{"compound": "tetragonal Fe₃RuTi₄", "space_group": "P4/mmm, tetragonal", "system": "(1 1 0) surface plane, film 6.3 angstroms in thickness", "method": "GGA-PBEsol", "density of states within about 0.2 eV of the Fermi energy [states/eV per atom]": 1.007, "spin polarization near the Fermi level [%]": -36.26, "largest local magnetic moment (spin contribution) [μ_B]": 1.120}
{"compound": "InPt₃Rh", "system": "(001) surface slab, ~8 Å thick ({110} of the parent tetragonal lattice), outermost In replaced by Ga", "method": "r²SCAN", "work function Φ [eV]": 5.2}